{"compound": "beta-gallium oxide", "space_group": "C2/m", "system": "C_{O}, charge -1, spin 1/2, on the O site with 3 Ga at a mean 1.87 Å, about Cs symmetry, nucleus: Ga with 6 O at 1.94 to 2.12 Å, 3.43 Å from the atom with the most spin", "method": "HSE", "remark": "the isotropic part lacks core polarization", "⁶⁹Ga isotropic hyperfine coupling [MHz]": -7.18, "b(⁶⁹Ga) (axial hf term, A∥ = a + 2b) [MHz]": 0.34}
{"compound": "wurtzite gallium nitride", "system": "Cd_{Ga}–Mn_{Ga}, charge +1, spin 1, about Cs symmetry, nucleus: Ga with 4 N at 1.93 to 2.04 Å, 3.18 Å from the atom with the most spin", "method": "HSE", "remark": "the isotropic part lacks core polarization", "⁶⁹Ga isotropic hyperfine coupling [MHz]": 24.7, "b(⁶⁹Ga) (axial hf term, A∥ = a + 2b) [MHz]": 1.43}